crystal; symmetry; theory; magneto-crystalline anisotropy energy density K_MCA [MJ/m³]; magnetocrystalline anisotropy energy [meV per magnetic atom]
MnTaO4; P2/c; r2SCAN+SOC; 0.11; 0.044